## CdPb3SeTe3 [P4/mmm]
DFT (PBE) results
calculated Eg: 0.00 eV

## Co3Pt2Ni3 [P-4m2], -0.8% biaxial strain in the (001) plane
DFT-LDA results
magnetization M: 0.87 μ_B/atom

## Zn2SeTe [P-4m2], +1% biaxial strain in the (100) plane
GW (G0W0 from PBE) results
calculated lowest direct band-gap energy E_dir: 1.686 eV
experiment: unstrained ZnSe0.5Te0.5 (alloy, F-43m): band gap = 2.12 eV

## Li2InAlTe4 [I-4]
PET-MAD-S 1.6 (machine-learned potential) results
remark: without LO-TO splitting
highest Γ-point phonon frequency: 325 cm-1

## CdZnS2 [P3m1], P3m1 order with 12% unlike pairs
DFT (PBEsol) results
remark: doubtful: it includes the strain energy of another functional's geometry
E_f: -0.68 eV/atom

## NaLiFe2F6 [Amm2]
DFT (PBEsol) results
maximum first-shell Fe–neighbour separation r_max: 2.072 Å

## Hf2Ti2NbN5 [Cm], -1% uniaxial strain along [001]
MACE-MPA-0 (machine-learned potential) results
mean atomic volume: 10.7 Å3/atom

## PtNi3Ge2Si2 [Pm]
r2SCAN meta-GGA results
E_f: -0.41 eV/atom